Calculated properties

According to HSE06, an oxygen divacancy in monoclinic ZrO2 (space group P21/c) (charge +1, spin 1/2, on the O site with 4 Zr at a mean 2.21 Å and the O site with 3 Zr at a mean 2.09 Å, about C1 symmetry, nucleus: Zr with 7 O at 2.05 to 2.28 Å, 6.3 Å from the atom with the most spin) (remark: hardly checked against measurements for such a metal; much of the isotropic part may be the PAW potential's error; the isotropic part is numerically unsure by about 3 MHz; the orbital term is left out, and may be large; the isotropic part lacks core polarization) has a principal ⁹¹Zr hyperfine value (smallest in size) of -5.91 MHz, a principal ⁹¹Zr hyperfine value (middle in size) of -6.28 MHz and a principal ⁹¹Zr hyperfine value (largest in size) of -7.66 MHz. At the HSE06 level, a hydrogen interstitial defect in ordered Hf0.5Zr0.5O2 (space group Pc) (polar orthorhombic phase, Hf and Zr in alternate (001) planes, charge 0, spin 1/2, about C1 symmetry, nucleus: Zr with 7 O at 2.05 to 2.25 Å, 3.53 Å from the atom with the most spin) (remark: hardly checked against measurements for such a metal; this charge is never the stable one; much of the isotropic part may be the PAW potential's error; the isotropic part is numerically unsure by about 3 MHz; the orbital term is left out, and may be large; the isotropic part lacks core polarization) shows a principal ⁹¹Zr hyperfine value (smallest in size) of -10.4 MHz, a principal ⁹¹Zr hyperfine value (middle in size) of -12.5 MHz and a principal ⁹¹Zr hyperfine value (largest in size) of -14.3 MHz.